Calculated properties

Task: estimate the r²SCAN+rVV10 result for the reaction Si-H* + RuCp2 → Si-Ru(C5H5)* + CpH (RuCp2 = bis(cyclopentadienyl)ruthenium) on Si(100)-(2×1), with one NH2 and one H on each dimer, and every NH2 on the same side of the row (1.18 nm² cell) (remark: this method missed its lab check on barriers).
Answer: energy barrier with respect to the adsorbed state 2.29 eV and apparent activation energy relative to the separated reactants 1.61 eV

Q: What does transition-state theory on rev-vdW-DF2//r²SCAN+rVV10 give for H2O adsorbed on a full inhibitor layer of 1-hexyne (bound by BuCCH + OH* → C6H9* + H2O; 5.0 per nm²) on amorphous HfO2 with 6.7 OH per 100 Å² of surface (1.19 nm² supercell, gas pressure 10 Pa) (remark: r2SCAN+rVV10 missed its lab check on layers' densities and losses; one patch of a glass that a learned potential made; the reference surface relaxed to a lower form)?
A: The log₁₀ of the equilibrium fractional surface coverage of the undissociated molecule at 250 °C, reactions excluded is -5.1.